Relaxed structures from a DFT study of one Kr atom in hydrogenated amorphous silicon, with 10% H (modelled as H12Si108)

They can include metastable forms, forms that only their symmetry keeps from distorting, and reference structures, such as a clean host or a free molecule. Many lattices were held, and may come from another functional. Learned potentials proposed many of the starting structures, and made any amorphous part.

A cell of the film with one added Kr (12 H, 1 Kr and 108 Si atoms), relaxed in r2SCAN+rVV10:
121
Lattice="12.8895 0.1706 -0.2173 0.1676 13.565 -0.2378 -0.2162 -0.2357 13.3633" pbc="T T T"
H 11.979 3.519 -0.231
Si 12.381 2.087 -0.138
Si 4.011 8.973 0.141
Si 11.509 10.66 0.196
Si 4.785 13.237 0.187
Si 6.179 6.147 0.369
Si 8.43 5.276 0.541
H 10.941 7.022 0.455
Si 9.498 7.336 0.605
Si 0.888 11.082 0.704
H 11.27 13.476 1.041
Si 3.16 3.38 1.226
H 1.844 4.091 1.238
Si 7.23 9.927 1.187
Si 8.555 13.32 1.217
Si 6.554 12.132 1.329
Si 5.712 8.178 1.508
Si 7.133 1.821 1.728
Si 4.779 4.974 1.821
Si 11.988 0.987 1.851
Kr 0.237 7.242 1.874
Si 2.776 10.028 1.857
Si 3.171 13.396 1.905
Si 0.948 12.864 2.172
Si 8.199 3.781 2.336
Si 9.096 9.027 2.266
Si 10.883 10.539 2.519
H 10.8 6.459 2.923
Si 3.378 1.869 3.02
H 12.797 4.641 3.237
Si 9.669 12.583 3.164
Si 3.891 11.671 3.28
Si 3.592 6.215 3.356
Si 6.438 4.741 3.516
Si 2.648 8.294 3.502
Si 6.016 12.583 3.538
Si 5.609 1.433 3.595
Si 10.707 1.041 3.765
Si 5.012 8.161 3.784
Si 9.378 2.885 4.14
Si 10.509 6.721 4.361
Si 8.659 8.154 4.394
Si 12.418 10.378 4.392
Si 0.675 12.282 4.469
Si 6.719 6.857 4.633
Si 7.976 12.01 4.721
Si 0.432 4.607 4.851
Si 2.746 4.725 5.041
Si 2.737 2.317 5.239
Si 5.929 3.196 5.2
Si 1.117 8.429 5.279
Si 2.841 12.022 5.305
Si 10.105 4.687 5.398
Si 12.166 0.695 5.472
Si 12.528 6.831 5.496
Si 7.915 2.185 5.833
Si 8.631 10.043 5.853
Si 0.507 2.548 5.989
H 11.252 4.217 6.238
Si 10.943 10.703 6.197
Si 7.574 0.043 6.65
Si 3.371 0.485 6.691
Si 6.756 6.3 6.886
Si 3.33 10.417 6.936
Si 11.376 12.944 6.896
Si 3.252 5.65 7.13
Si 2.766 8.114 7.065
Si 5.3 4.492 7.15
Si 8.808 5.247 7.193
Si 5.455 -0.04 7.695
Si 12.086 7.303 7.798
Si 8.354 3.117 7.89
Si 12.118 9.651 7.913
Si 7.375 10.08 7.907
Si 5.277 11.262 8.059
Si 9.421 13.34 8.053
Si 1.288 10.697 8.21
Si 0.811 2.893 8.305
Si 6.649 7.934 8.584
Si 0.352 12.783 8.57
Si 1.921 0.848 8.654
Si 10.158 6.268 8.742
Si 6.291 3.34 8.953
Si 2.124 4.717 9.054
Si 9.766 1.878 9.212
Si 8.954 11.32 9.275
Si 2.568 7.992 9.457
Si 11.859 2.97 9.595
Si 0.777 6.526 9.645
Si 5.503 1.212 9.688
Si 8.262 6.942 9.922
Si 11.113 10.458 9.894
Si 4.851 7.626 10.098
Si 2.194 10.118 10.242
Si 4.337 11.014 10.221
Si 7.197 4.875 10.482
Si 12.325 12.48 10.454
Si 3.284 1.006 10.619
Si 10.873 4.939 10.565
H 12.534 2.204 10.695
Si 3.334 4.575 11.207
Si 12.272 6.741 11.327
Si 6.96 0.522 11.435
Si 8.977 1.77 11.376
Si 8.082 11.87 11.366
Si 5.312 5.778 11.452
Si 5.095 9.372 11.614
Si 3.414 12.601 11.58
Si 11.04 8.87 11.687
Si 8.95 4.091 11.835
Si 8.825 8.114 11.875
Si 1.317 11.542 11.915
Si 10.812 0.405 11.975
H 2.37 5.345 12.064
Si 7.281 9.824 12.246
Si 3.629 2.556 12.381
H 0.186 6.194 12.733
Si 9.846 12.322 12.894
H 0.73 1.562 13.119
H 2.841 7.668 13.057
Si 5.592 1.396 13.164

A cell of the film with one added Kr (12 H, 1 Kr and 108 Si atoms), relaxed in r2SCAN+rVV10:
121
Lattice="12.8895 0.1706 -0.2173 0.1676 13.565 -0.2378 -0.2162 -0.2357 13.3633" pbc="T T T"
Si 3.974 8.972 0.118
Si 11.481 10.66 0.197
Si 4.758 13.245 0.184
Si 6.172 6.176 0.373
Si 8.435 5.338 0.561
H 10.995 7.278 0.614
Si 9.508 7.418 0.659
Si 0.858 11.078 0.682
H 11.272 13.489 1.012
Si 3.153 3.362 1.218
H 1.847 4.089 1.234
Kr 11.71 4.696 1.224
Si 7.17 9.949 1.195
Si 8.539 13.339 1.207
Si 6.53 12.159 1.325
Si 5.657 8.193 1.513
Si 7.103 1.835 1.723
Si 12.025 0.979 1.807
Si 4.776 4.957 1.805
Si 2.716 10.003 1.832
Si 3.152 13.379 1.91
Si 0.936 12.825 2.192
Si 8.149 3.808 2.323
Si 9.03 9.086 2.295
Si 10.856 10.556 2.52
Si 3.357 1.859 3.021
H 10.981 6.757 2.981
Si 9.669 12.619 3.15
Si 3.522 6.167 3.311
Si 3.869 11.638 3.271
H 12.852 4.74 3.397
Si 2.481 8.206 3.402
Si 6.404 4.756 3.529
Si 5.995 12.585 3.539
Si 5.588 1.435 3.603
Si 10.722 1.087 3.718
Si 4.882 8.156 3.766
Si 9.352 2.904 4.101
Si 10.509 6.812 4.394
Si 8.598 8.182 4.407
Si 12.39 10.378 4.399
Si 0.661 12.272 4.487
Si 6.641 6.886 4.63
Si 7.973 12.041 4.713
Si 0.45 4.662 5.004
Si 2.76 4.73 5.083
Si 2.721 2.322 5.238
Si 5.919 3.2 5.209
Si 10.084 4.729 5.322
Si 1.073 8.417 5.27
Si 2.835 12.019 5.301
Si 12.147 0.71 5.457
Si 12.488 6.86 5.618
Si 7.921 2.202 5.823
Si 8.599 10.071 5.855
Si 0.504 2.548 6.019
H 11.248 4.238 6.124
Si 10.916 10.704 6.201
Si 7.57 0.064 6.648
Si 3.364 0.486 6.686
Si 6.771 6.313 6.885
Si 3.322 10.415 6.928
Si 11.355 12.953 6.879
Si 2.763 8.112 7.044
Si 5.325 4.5 7.171
Si 8.845 5.279 7.175
Si 3.287 5.663 7.156
Si 5.452 -0.033 7.689
Si 8.371 3.147 7.871
Si 12.082 7.327 7.895
Si 12.1 9.661 7.918
Si 7.36 10.093 7.913
Si 5.265 11.268 8.056
Si 9.411 13.358 8.057
Si 1.278 10.693 8.196
Si 0.825 2.891 8.323
Si 0.343 12.78 8.543
Si 6.66 7.937 8.593
Si 1.922 0.84 8.655
Si 10.163 6.261 8.792
Si 6.316 3.343 8.959
Si 2.124 4.728 9.066
Si 9.761 1.902 9.209
Si 8.936 11.335 9.275
Si 2.572 7.994 9.443
Si 11.865 2.964 9.595
Si 5.514 1.213 9.685
Si 0.791 6.534 9.716
Si 11.085 10.448 9.882
Si 8.258 6.939 9.953
Si 4.851 7.627 10.093
Si 2.187 10.115 10.228
Si 4.326 11.019 10.215
Si 12.302 12.443 10.41
Si 7.201 4.871 10.505
Si 3.288 0.999 10.612
H 12.537 2.122 10.635
Si 10.906 4.936 10.62
Si 3.33 4.579 11.214
Si 6.966 0.534 11.443
Si 8.995 1.788 11.388
Si 12.285 6.767 11.409
Si 8.062 11.874 11.368
Si 5.308 5.782 11.457
Si 5.077 9.376 11.607
Si 3.397 12.596 11.576
Si 11.019 8.882 11.687
Si 10.803 0.36 11.926
Si 8.958 4.109 11.866
Si 8.811 8.13 11.902
Si 1.295 11.534 11.891
H 2.366 5.341 12.077
Si 7.255 9.835 12.257
Si 3.615 2.552 12.369
H 12.583 2.954 12.769
H 0.135 6.315 12.893
Si 9.83 12.318 12.889
H 0.901 0.734 13.042
H 2.823 7.657 13.02
Si 12.449 1.521 13.085
Si 5.572 1.4 13.157

A cell of the film with one added Kr (12 H, 1 Kr and 108 Si atoms), relaxed in r2SCAN+rVV10:
121
Lattice="12.8895 0.1706 -0.2173 0.1676 13.565 -0.2378 -0.2162 -0.2357 13.3633" pbc="T T T"
H 11.917 3.498 -0.23
Si 12.334 2.072 -0.134
Si 4.018 8.96 0.122
Si 11.528 10.663 0.166
Si 4.694 13.268 0.26
Si 6.105 6.16 0.38
Si 8.384 5.302 0.539
H 11.042 7.019 0.593
Si 9.574 7.309 0.619
Si 0.885 11.165 0.652
H 11.256 13.405 1.01
Si 7.141 9.9 1.161
Si 8.497 13.31 1.152
Si 3.133 3.399 1.318
H 1.805 4.084 1.262
Si 6.498 12.122 1.301
Si 5.626 8.157 1.604
Si 7.108 1.822 1.71
Si 2.783 10.165 1.733
Si 11.912 0.961 1.824
Si 4.67 5.044 1.909
Si 9.069 9.07 2.138
Si 0.945 12.944 2.131
Si 2.971 0.027 2.265
Si 8.152 3.801 2.306
Si 10.842 10.575 2.456
H 11.323 7.014 2.854
H 0.197 3.137 3.134
Si 9.614 12.608 3.086
Si 3.369 2.057 3.269
Si 2.507 8.463 3.299
Si 3.824 11.76 3.276
Si 3.277 6.296 3.369
Si 6.419 4.782 3.507
Si 5.963 12.626 3.497
Si 5.615 1.451 3.586
Si 10.648 1.028 3.721
Si 9.483 2.974 4.041
Si 4.825 8.009 3.958
Si 10.78 6.967 4.245
Si 8.701 8.244 4.237
Si 12.359 10.487 4.309
Si 0.126 3.886 4.431
Si 0.627 12.342 4.405
Si 6.799 6.864 4.64
Si 7.925 12.174 4.663
Si 10.848 4.706 4.783
Si 6.091 3.159 5.149
Si 1.765 5.467 5.063
Si 1.159 8.758 5.161
Si 2.767 12.069 5.3
Si 12.069 0.628 5.459
Si 2.753 2.316 5.635
Si 12.833 7.075 5.556
Si 8.549 10.211 5.693
Si 8.112 2.309 5.811
Si 0.472 2.333 6.113
Si 10.93 10.722 6.16
H 10.847 4.628 6.284
Si 7.608 0.158 6.64
Si 3.093 8.197 6.629
Si 3.336 0.403 6.791
Si 3.029 4.437 6.815
Si 6.74 6.222 6.913
Si 3.242 10.505 6.912
Si 11.36 12.914 6.914
Si 5.318 4.34 7.036
Kr 9.54 7.951 7.038
Si 5.463 -0.024 7.7
Si 7.289 10.102 7.799
Si 12.344 7.279 7.898
Si 12.16 9.654 7.898
Si 8.383 2.958 7.986
Si 8.623 5.183 7.955
Si 5.228 11.287 8.054
Si 9.401 13.284 8.068
Si 1.282 10.733 8.219
Si 0.646 2.796 8.409
Si 6.715 7.918 8.584
Si 0.312 12.782 8.599
Si 1.88 0.809 8.725
Si 6.253 3.222 8.929
Si 2.126 4.477 9.046
Si 10.467 6.114 8.967
Si 2.749 7.97 9.141
Si 8.9 11.256 9.227
Si 9.751 1.747 9.35
Si 5.436 1.15 9.735
Si 1.049 6.473 9.656
Si 11.822 2.829 9.758
Si 8.393 6.912 9.932
Si 11.093 10.438 9.855
Si 4.905 7.6 10.045
Si 2.236 10.008 10.185
Si 4.339 11.011 10.24
Si 7.223 4.802 10.433
Si 12.281 12.456 10.449
Si 3.225 0.976 10.691
H 12.57 2.02 10.772
Si 11.036 4.834 10.818
Si 3.39 4.46 11.169
Si 8.06 11.804 11.336
Si 5.333 5.747 11.406
Si 12.477 6.734 11.39
Si 6.906 0.454 11.464
Si 8.909 1.72 11.48
Si 5.103 9.322 11.577
Si 3.373 12.559 11.626
Si 11.117 8.849 11.651
Si 1.295 11.473 11.84
Si 8.944 4.066 11.874
Si 8.912 8.081 11.904
Si 10.783 0.369 11.996
H 2.412 5.292 11.951
Si 7.282 9.75 12.226
Si 3.606 2.518 12.464
H 0.337 6.391 12.89
Si 9.813 12.275 12.865
H 0.689 1.563 13.15
H 2.806 7.69 13.053
Si 5.554 1.356 13.18

A cell of the film with one added Kr (12 H, 1 Kr and 108 Si atoms), relaxed in r2SCAN+rVV10:
121
Lattice="12.8895 0.1706 -0.2173 0.1676 13.565 -0.2378 -0.2162 -0.2357 13.3633" pbc="T T T"
H 11.869 3.53 -0.165
Si 12.309 2.107 -0.118
Si 3.978 9.026 0.17
Si 11.529 10.685 0.204
Si 4.697 13.287 0.29
Si 6.104 6.168 0.383
Si 8.378 5.319 0.548
H 11.003 7.055 0.612
Si 9.535 7.336 0.694
Si 0.89 11.171 0.686
H 11.321 13.348 0.997
Si 7.141 9.935 1.241
Si 8.5 13.316 1.212
H 1.866 4.087 1.307
Si 3.191 3.398 1.352
Si 6.489 12.15 1.371
Si 5.626 8.183 1.574
Si 11.943 0.927 1.819
Si 7.115 1.832 1.761
Si 2.773 10.193 1.804
Si 4.705 5.059 1.932
Si 0.976 12.939 2.174
Si 2.997 0.032 2.311
Si 8.146 3.826 2.335
Si 9.043 9.069 2.26
Si 10.85 10.542 2.49
H 11.561 7.5 2.742
H 0.854 2.815 2.976
Si 9.595 12.521 3.13
Si 3.45 2.046 3.309
Si 3.85 11.776 3.331
Si 3.322 6.336 3.364
Si 2.512 8.485 3.36
Si 6.422 4.829 3.562
Si 6.011 12.591 3.598
Si 10.646 0.926 3.693
Si 5.68 1.434 3.667
Si 4.854 8.107 3.88
Si 9.595 2.922 3.951
Si 10.976 6.975 4.011
Si 0.521 3.668 4.15
Si 11.277 4.594 4.154
Si 8.786 8.151 4.364
Si 12.355 10.455 4.359
Si 0.628 12.311 4.44
Si 6.705 6.951 4.727
Si 7.97 12.02 4.772
Si 1.853 5.41 5.02
Si 6.152 3.18 5.192
Si 1.175 8.741 5.239
Si 2.769 12.056 5.342
Si 12.06 0.614 5.458
Si 12.861 6.999 5.468
H 11.53 4.603 5.639
Si 2.797 2.277 5.668
Kr 9.107 5.367 5.741
Si 8.2 2.303 5.812
Si 8.651 10.035 5.873
Si 0.499 2.309 6.049
Si 10.935 10.703 6.222
Si 7.636 0.147 6.645
Si 3.058 8.182 6.742
Si 3.341 0.38 6.843
Si 3.002 4.399 6.836
Si 11.341 12.928 6.937
Si 6.453 6.377 7.046
Si 3.251 10.496 6.954
Si 5.267 4.339 7.077
Si 5.484 -0.013 7.722
Si 12.173 7.306 7.747
Si 12.125 9.651 7.923
Si 7.332 10.096 7.902
Si 8.344 3.048 7.991
Si 5.254 11.299 8.069
Si 9.392 13.324 8.101
Si 8.265 5.334 8.225
Si 1.261 10.744 8.232
Si 0.608 2.819 8.358
Si 0.293 12.796 8.618
Si 1.852 0.836 8.745
Si 6.569 8.024 8.697
Si 10.221 6.39 8.853
Si 6.213 3.206 8.956
Si 2.049 4.52 9.046
Si 2.636 7.993 9.208
Si 9.702 1.818 9.349
Si 8.907 11.3 9.294
Si 0.88 6.507 9.58
Si 11.74 2.96 9.681
Si 5.41 1.148 9.767
Si 11.083 10.46 9.89
Si 8.327 7.167 10.004
Si 4.79 7.683 10.161
Si 2.198 10.057 10.215
Si 4.311 11.044 10.249
Si 7.173 4.852 10.444
Si 12.267 12.489 10.476
Si 10.896 5.008 10.648
Si 3.2 1.004 10.721
H 12.488 2.268 10.783
Si 3.335 4.497 11.176
Si 12.382 6.775 11.345
Si 5.28 5.787 11.419
Si 8.056 11.863 11.393
Si 6.902 0.503 11.498
Si 8.893 1.786 11.488
Si 11.088 8.889 11.691
Si 5.058 9.409 11.665
Si 3.361 12.589 11.655
Si 8.929 4.143 11.85
Si 1.28 11.513 11.876
Si 10.752 0.417 12.004
H 2.363 5.325 11.968
Si 8.869 8.175 12.017
Si 7.243 9.84 12.306
Si 3.614 2.552 12.478
H 0.27 6.35 12.814
Si 9.819 12.317 12.915
H 0.662 1.625 13.146
H 2.77 7.761 13.079
Si 5.554 1.382 13.221

A cell of the film (12 H and 108 Si atoms), relaxed in r2SCAN+rVV10:
120
Lattice="12.8895 0.1706 -0.2173 0.1676 13.565 -0.2378 -0.2162 -0.2357 13.3633" pbc="T T T"
H 11.879 3.538 -0.189
Si 12.315 2.115 -0.112
Si 4.02 8.985 0.113
Si 11.528 10.686 0.182
Si 4.727 13.273 0.276
Si 6.097 6.167 0.392
Si 8.391 5.318 0.523
H 11.035 7.033 0.618
Si 9.567 7.329 0.648
Si 0.891 11.184 0.661
H 11.286 13.398 1.019
Si 7.181 9.886 1.218
Si 8.511 13.307 1.203
Si 3.145 3.385 1.338
H 1.807 4.053 1.307
Si 6.517 12.111 1.343
Si 5.623 8.174 1.59
Si 7.123 1.819 1.735
Si 2.79 10.178 1.735
Si 11.927 0.965 1.84
Si 4.668 5.045 1.918
Si 0.962 12.952 2.152
Si 2.995 0.015 2.279
Si 8.172 3.808 2.299
Si 9.082 9.02 2.278
Si 10.85 10.551 2.477
H 11.148 6.865 2.945
H 0.211 3.124 3.129
Si 9.618 12.559 3.135
Si 3.406 2.036 3.284
Si 2.489 8.465 3.283
Si 3.847 11.752 3.292
Si 3.277 6.309 3.373
Si 6.424 4.773 3.497
Si 5.647 1.417 3.616
Si 6.006 12.573 3.556
Si 10.647 0.994 3.734
Si 4.816 8.069 3.915
Si 9.471 2.937 4.045
Si 12.361 10.488 4.329
Si 0.147 3.862 4.431
Si 10.748 6.857 4.388
Si 8.732 8.146 4.425
Si 0.636 12.34 4.425
Si 6.737 6.882 4.6
Si 7.968 12.033 4.744
Si 10.87 4.593 4.867
Si 6.092 3.16 5.148
Si 1.767 5.466 5.068
Si 1.168 8.774 5.163
Si 2.781 12.07 5.31
Si 12.072 0.624 5.476
Si 12.841 7.086 5.533
Si 2.787 2.312 5.644
Si 8.098 2.281 5.818
Si 8.635 10.061 5.865
Si 0.507 2.312 6.112
Si 10.944 10.694 6.2
H 10.922 4.428 6.361
Si 7.619 0.122 6.64
Si 3.077 8.208 6.659
Si 3.357 0.402 6.806
Si 3.028 4.447 6.821
Si 6.664 6.309 6.853
Si 3.268 10.515 6.927
Si 11.355 12.914 6.931
Si 5.317 4.372 7.021
Si 8.682 5.345 7.589
Si 5.484 -0.024 7.714
Si 12.272 7.383 7.809
Si 8.411 3.114 7.932
Si 12.157 9.702 7.927
Si 7.351 10.092 7.892
Si 5.266 11.286 8.062
Si 9.403 13.329 8.081
Si 1.301 10.761 8.228
Si 0.662 2.804 8.4
Si 6.681 7.941 8.575
Si 0.316 12.806 8.608
Si 1.898 0.822 8.738
Si 10.332 6.36 8.765
Si 6.285 3.309 8.912
Si 2.101 4.517 9.043
Si 2.707 7.994 9.156
Si 9.734 1.835 9.297
Si 8.921 11.309 9.285
Si 0.964 6.513 9.596
Si 5.485 1.204 9.718
Si 11.788 2.925 9.694
Si 8.332 6.96 9.892
Si 11.106 10.487 9.886
Si 4.871 7.608 10.05
Si 2.241 10.041 10.202
Si 4.359 11.018 10.243
Si 7.188 4.879 10.44
Si 12.3 12.501 10.47
Si 10.933 4.978 10.599
Si 3.27 0.999 10.689
H 12.488 2.216 10.813
Si 3.351 4.488 11.185
Si 12.418 6.77 11.32
Si 8.924 1.782 11.441
Si 5.296 5.763 11.432
Si 8.064 11.847 11.384
Si 6.926 0.505 11.473
Si 5.126 9.334 11.585
Si 3.413 12.58 11.63
Si 11.115 8.888 11.661
Si 8.946 4.134 11.82
Si 8.917 8.104 11.9
Si 1.316 11.515 11.855
Si 10.777 0.419 11.997
H 2.361 5.305 11.967
Si 7.3 9.775 12.271
Si 3.611 2.535 12.474
H 0.241 6.303 12.816
Si 9.827 12.321 12.897
H 2.81 7.714 13.041
Si 5.569 1.378 13.198
H 0.668 1.624 13.161

A cell of the film with one added Kr (12 H, 1 Kr and 108 Si atoms), relaxed in r2SCAN+rVV10:
121
Lattice="13.5731 0.2809 -0.1255 0.2768 13.2642 -0.0296 -0.1275 -0.0315 12.9481" pbc="T T T"
Si 12.761 11.52 0.035
Si 0.352 1.555 0.113
Si 2.946 10.12 0.091
H 11.278 0.989 0.187
H 12.352 10.098 0.174
Si 1.53 3.505 0.342
Si 7.252 3.375 0.477
H 12.472 7.906 0.552
Si 10.746 2.301 0.65
H 11.877 3.254 0.78
Si 8.76 8.708 1.034
Si 0.286 7.33 1.14
Si 6.863 7.276 1.118
Si 3.384 2.319 1.238
Si 9.04 12.715 1.193
Si 7.635 10.781 1.341
Si 7.146 1.156 1.392
Si 3.135 5.801 1.841
H 11.917 5.94 1.834
Si 0.874 5.171 1.856
Si 7.467 5.124 1.968
Si 2.935 11.348 2.134
Si 12.79 12.336 2.231
Si 0.191 0.796 2.405
H 11.413 9.57 2.428
Si 2.607 0.478 2.503
Si 10.338 8.588 2.78
Si 10.406 1.934 2.884
Si 3.977 3.919 2.866
Si 10.537 12.856 2.947
Si 11.183 6.41 3.039
Si 1.1 8.535 2.974
Si 3.381 7.697 3.131
Si 5.727 8.093 3.052
Si 0.929 10.814 3.316
Si 6.545 10.264 3.394
Si 9.314 5.183 3.467
Si 6.552 0.77 3.623
Si 5.992 4.593 3.708
Si 12.569 2.46 3.774
Si 4.444 11.068 3.886
Si 0.283 4.187 4.001
Si 4.338 0.11 4.17
Si 9.113 3.04 4.451
Si 8.792 12.799 4.595
Si 6.826 2.77 4.802
Si 2.573 4.069 4.764
Si 6.359 6.636 4.8
Si 12.586 6.171 4.912
Si 0.62 7.524 4.986
Si 9.568 8.923 4.985
Si 2.748 6.564 5.086
Si 8.65 6.687 5.117
Si 7.945 10.647 5.261
Si 1.192 11.098 5.668
Si 9.629 1.226 5.889
Si 11.973 1.49 5.898
Si 3.459 10.378 5.913
Si 4.438 0.657 6.434
Si 3.049 2.58 6.629
Si 11.368 9.027 6.56
Si 0.146 9.16 6.585
Si 3.564 8.11 6.654
Si 0.366 13.063 6.789
Si 5.602 7.178 6.9
Si 6.19 2.166 7.041
Si 11.619 6.726 7.038
Si 9.411 5.957 7.18
Si 6.836 10.78 7.407
Kr 1.353 5.199 7.471
Si 4.603 11.746 7.469
Si 1.363 1.573 7.835
Si 8.394 1.834 7.774
Si 11.563 2.643 7.947
Si 4.523 3.43 8.239
Si 9.553 3.832 8.278
Si 6.592 8.655 8.375
Si 10.229 9.57 8.532
Si 4.827 5.743 8.602
Si 8.718 7.716 8.577
Si 0.885 8.447 8.808
Si 3.205 7.629 8.925
Si 8.614 11.308 8.856
Si 13.419 12.733 8.863
Si 13.503 3.137 9.121
Si 12.739 7.158 9.163
Si 8.921 0.288 9.429
Si 11.262 0.842 9.549
Si 3.304 11.574 9.46
Si 1.655 0.223 9.679
Si 1.096 10.604 9.737
Si 4.981 8.588 10.229
Si 0.131 4.961 10.293
Si 6.377 5.601 10.438
Si 11.322 8.672 10.409
Si 3.938 2.96 10.546
Si 9.729 4.546 10.531
Si 8.522 6.53 10.554
Si 7.58 1.439 11.019
Si 12.458 2.21 11.048
Si 8.31 10.469 11.034
H 12.318 9.561 11.068
Si 6.156 3.426 11.228
H 1.182 8.225 11.249
Si 4.392 10.546 11.321
Si 2.256 4.519 11.364
Si 11.891 4.478 11.383
H 9.462 11.225 11.627
Si 9.299 8.391 11.714
Si 1.792 0.211 11.971
Si 5.457 7.035 12.006
Si 1.144 11.292 12.006
Si 8.98 2.953 12.124
H 11.632 12.156 12.101
Si 3.908 1.212 12.152
Si 6.442 11.216 12.242
Si 6.045 0.27 12.402
Si 3.324 6.258 12.533
Si 1.811 7.999 12.597
H 11.766 5.041 12.758
H 9.534 12.738 12.791

A cell of the film with one added Kr (12 H, 1 Kr and 108 Si atoms), relaxed in r2SCAN+rVV10:
121
Lattice="13.5731 0.2809 -0.1255 0.2768 13.2642 -0.0296 -0.1275 -0.0315 12.9481" pbc="T T T"
Si 12.745 11.539 0.007
Si 0.38 1.55 0.073
Si 2.934 10.117 0.065
H 12.323 10.118 0.12
H 11.333 1.056 0.176
Si 1.524 3.513 0.346
Si 7.312 3.395 0.5
H 12.469 7.913 0.57
Si 10.831 2.371 0.665
H 11.961 3.33 0.785
Si 8.75 8.707 1.033
Si 6.843 7.287 1.14
Si 0.28 7.323 1.158
Si 9.046 12.71 1.219
Si 3.362 2.348 1.291
Si 7.625 10.779 1.341
Si 7.214 1.197 1.482
H 11.888 5.912 1.828
Si 0.852 5.159 1.872
Si 3.111 5.789 1.889
Si 7.438 5.137 1.993
Si 2.923 11.339 2.099
Si 12.778 12.33 2.21
Si 0.182 0.787 2.376
H 11.413 9.559 2.423
Si 2.586 0.464 2.481
Si 10.333 8.581 2.771
Si 10.414 1.939 2.877
Si 3.925 3.925 2.958
Si 11.162 6.397 3.032
Si 1.091 8.515 2.997
Si 10.545 12.859 2.962
Si 5.69 8.082 3.082
Si 3.344 7.64 3.238
Si 0.914 10.8 3.281
Si 6.532 10.253 3.39
Si 9.292 5.181 3.48
Si 6.553 0.77 3.668
Si 5.968 4.593 3.729
Si 12.568 2.436 3.775
Si 4.429 11.063 3.849
Si 0.253 4.169 4.017
Si 4.313 0.109 4.135
Si 9.117 3.031 4.454
Si 8.792 12.794 4.614
Si 6.827 2.785 4.815
Si 6.349 6.63 4.823
Si 2.5 4.078 4.863
Si 12.563 6.15 4.909
Si 0.579 7.512 5.01
Si 9.562 8.914 4.974
Si 8.639 6.687 5.127
Si 2.667 6.511 5.223
Si 7.94 10.634 5.25
Si 1.157 11.086 5.626
Si 3.403 10.312 5.83
Si 9.618 1.22 5.909
Si 11.963 1.472 5.89
Si 4.394 0.667 6.381
Si 13.683 9.455 6.444
Si 11.347 9.014 6.558
Si 3.021 2.61 6.667
Si 3.544 8.087 6.692
Si 0.358 13.041 6.766
Si 5.583 7.158 6.918
Si 6.165 2.19 7.023
Si 11.614 6.705 7.018
Si 9.402 5.955 7.184
Si 6.814 10.761 7.377
Si 4.521 11.673 7.355
Si 1.363 1.53 7.808
Si 8.374 1.843 7.792
Si 11.568 2.652 7.921
Si 4.495 3.43 8.277
Si 9.552 3.834 8.277
Si 6.572 8.65 8.378
Si 10.219 9.566 8.531
Si 4.799 5.733 8.623
Si 8.703 7.718 8.571
Si 0.869 8.436 8.766
Si 8.607 11.314 8.848
Si 13.425 12.727 8.848
Si 3.169 7.602 8.948
Si -0.023 2.87 9.138
Si 12.771 7.131 9.086
Si 3.227 11.46 9.379
Kr 5.518 0.136 9.488
Si 8.949 0.306 9.457
Si 11.288 0.854 9.527
Si 1.685 0.178 9.648
Si 1.034 10.566 9.738
Si 0.281 4.969 10.114
Si 4.969 8.575 10.247
Si 11.328 8.63 10.386
Si 9.781 4.593 10.514
Si 6.377 5.594 10.459
Si 3.972 2.993 10.61
Si 8.517 6.543 10.551
Si 12.519 2.239 10.981
H 12.346 9.495 11.044
Si 8.299 10.493 11.037
Si 7.705 1.477 11.143
Si 12.001 4.526 11.236
Si 6.209 3.417 11.257
H 1.187 8.192 11.256
Si 4.378 10.555 11.296
Si 2.285 4.537 11.39
H 9.455 11.248 11.624
Si 9.293 8.405 11.708
Si 1.842 0.21 11.944
Si 5.457 7.032 12.027
Si 1.136 11.302 11.993
H 11.63 12.194 12.072
Si 3.944 1.254 12.236
Si 9.072 3.045 12.166
Si 6.428 11.258 12.252
Si 6.1 0.325 12.53
H 11.961 5.102 12.613
Si 3.333 6.262 12.585
Si 1.805 7.991 12.613
H 9.542 12.754 12.818
